crystal  space group  system  method  remark  result
B diffusion along the Σ11 (113)[1-10] symmetric tilt grain boundary in bcc Mo  -  -  RPBE  the same calculation in r2SCAN missed its lab check  Ea along [1-10], with any defect formation energy included 1.97 eV; Ea along [33-2], with any defect formation energy included 3.69 eV; change in diffusion activation energy from bulk to boundary (direction of lowest activation energy) 0.77 eV; lowest grain-boundary diffusion activation energy relative to bulk, including the segregation energy -2.68 eV
adsorbed HCO on Ir(111) with preadsorbed CO at 7.8 per nm²  -  periodic surface cell of 1.03 square nanometres  optB88-vdW//rev-vdW-DF2  the same calculation in rev-vdW-DF2 missed its lab check on clean surfaces; the layer rearranges into a higher form than its reference, and a lower one may exist  E_form (ref. CH4(g), H2O(g), H2(g)) 1.42 eV; E_ads − E_ads(clean surface), positive if weaker 0.33 eV
HfZrO4  Pc  vacancy of O next to a vacancy of O, on the O site with 2 Hf + 1 Zr neighbours at a mean 2.11 Å and the O site with 2 Hf + 2 Zr neighbours at a mean 2.19 Å, net spin 0 μB at charge -2 and 1 μB at charge -3  r²SCAN  one charge is never the lowest (negative U); one charge would lose its carrier to a band  ΔQ (-2/-3) 2.44 amu^½ Å; max. atomic displacement, -2/-3 0.14 Å
Ge(111), with one H on each top Ge atom  -  etch step (*Ge)GeI3 + I(g) → *Ge• + GeI4(g) (I• breaking the last Ge-Ge back bond), 1.25 nm² cell  RPBE//r²SCAN+rVV10  not checked against measurements; without the halogen atom's spin-orbit coupling  adsorption energy E_ads prior to reaction, with negative values for exothermic adsorption -0.20 eV; lowest reaction energy found among the sites, separated reactants to separated products -0.86 eV
decomposition of chemisorbed or physisorbed Hf(NH2)F4 to surface-bound Hf(NH2)F3 and F on Hf/N-terminated HfN(100)  -  -  RPBE//rev-vdW-DF2  -  energy barrier for the surface reaction from the adsorbed initial state 1.35 eV
bare (10-10)-oriented ruthenium surface  -  ordered monolayer of the phosphonic acid C12H27O3P (R-PO(OH)2 → RPO3H* + ½ H2, R = dodecyl)  optB88-vdW on rev-vdW-DF2 geometries  this kind of calculation missed its lab check  most favorable packing density by energy per molecule (3.49 or 4.36) 4.36 molecules/nm²
tantalum carbide  Fm-3m  free-standing (100) slab, 2.23 nm thick,, 10 atomic layers thick, [001] transport direction, T = 300 K  PBEsol + non-self-consistent spin-orbit coupling on rescaled r²SCAN geometries  not checked against measurements  width-normalized ballistic conductance 25.3 G₀/nm; Sharvin conductance per unit area 0.881 ×10¹⁵ S/m²; specific ballistic conductance (G/A) divided by its bulk value 0.929; σ/σ_bulk in the constant relaxation time approximation with τ = τ_bulk 0.820
monoclinic zirconia  P21/c  germanium-on-zirconium substitution complexed with a nitrogen-on-oxygen substitution, S = 1/2 center of charge 0 and roughly C1 symmetry, on the O site coordinated by 3 Zr at 2.09 Å on average  HSE  this charge is never the stable one  total net spin on germanium atoms -0.01 electrons; total net spin on nitrogen atoms 0.90 electrons; total net spin on oxygen atoms 0.12 electrons; total net spin on zirconium atoms -0.01 electrons